Q: What does PBEsol give for CePt₂Si in Cmcm, No. 63?
A: The base-10 logarithm of the Kondo temperature in K is 2.1, the Kondo-model probability of an empty cerium 4f shell is 5 % and the average 4f hybridisation strength Δ in the 3 eV window just below EF is 105 meV.

Task: estimate the PBEsol result for LaCeSb in I4/mmm.
Answer: base-10 logarithm of the Kondo temperature in K 3.0, Kondo-model probability of an empty cerium 4f shell 18 % and average 4f hybridisation strength Δ in the 3 eV window just below EF 87 meV